Formula, System, Functional, Remark, Desorption energy of the etch product [eV]
F-terminated m-HfO2(-111) (18.3 F nm⁻²), "reaction Hf(OH)* + 3 F* → Hf vacancy + HfF3(OH)(g) at a top Hf atom (originally bonded to 6 F; already out on the surface, 6.3 Å from its lattice site), restructured surface, 1.31 nm² supercell", ωB97M-V//r2SCAN+rVV10, "not checked against measurements; the surface has many rebuilt forms, and lower ones may exist; the surface is metastable, as it has a lower form", 2.70
6-fold site of α-AlF3(01-12), "reaction Al(C2H5)* + 2 F* → Al vacancy + AlF2(C2H5)(g) at a top Al atom (originally bonded to 6 F), in-plane supercell area: 1.92 nm2", HSE06-D3(BJ)//r2SCAN+rVV10, not checked against measurements, 5.00